Simulation summary

CsPt2S3 (cesium platinum sulfide) (space group R-3m) by r2SCAN, of the electrons alone, at long wavelengths -> optical anisotropy Δn 1.034, refractive index (RI) 2.672
wolframite-type MnMoO4 by HSE06, on the structure from r2SCAN+U+rVV10, of the electrons alone, at long wavelengths -> optical anisotropy Δn 0.234, refractive index (RI) 2.395 [experiment: MnMoO4 (C2/m): refractive index 2.11 (mean index, strongly birefringent)]
CsZnGaF6 (cesium zinc gallium fluoride) (space group Imma) by r2SCAN0, of the electrons alone, at long wavelengths -> optical anisotropy Δn 0.003, refractive index (RI) 1.455
CrTaO4 (space group I41md) by HSE06, on the structure from r2SCAN+U, of the electrons alone, at long wavelengths -> optical anisotropy Δn 0.112, refractive index (RI) 2.224
Ba2O(SO4) (space group C2/m) by r2SCAN0, of the electrons alone, at long wavelengths -> optical anisotropy Δn 0.038, refractive index (RI) 1.646
Na5Mn3Sb2O10 (space group P1) by PBEsol+U, on the structure from r2SCAN+U, of the electrons alone, at long wavelengths -> optical anisotropy Δn 0.172, refractive index (RI) 2.086
Li12ZnNb14O42 (lithium zinc niobium oxide) (space group P1) by r2SCAN, of the electrons alone, at long wavelengths -> optical anisotropy Δn 0.056, refractive index (RI) 2.224
Mg2ZnTe3 (magnesium zinc telluride) (space group Cc) by r2SCANh, of the electrons alone, at long wavelengths -> optical anisotropy Δn 0.010, refractive index (RI) 2.359
ordered AgAlTe1.5Se0.5 (space group C2) by HSEsol, of the electrons alone, at long wavelengths -> optical anisotropy Δn 0.035, refractive index (RI) 2.649
CaCdF4 (calcium cadmium fluoride) (space group P4/mmm) by r2SCAN, of the electrons alone, at long wavelengths -> optical anisotropy Δn 0.003, refractive index (RI) 1.551
cubic SrSnO3 (space group Pm-3m) by r2SCAN, of the electrons alone, at long wavelengths -> optical anisotropy Δn 0.000, refractive index (RI) 1.966
ordered Cd0.5Zn0.5SiP2 (space group I-4) by r2SCAN, of the electrons alone, at long wavelengths -> optical anisotropy Δn 0.006, refractive index (RI) 3.103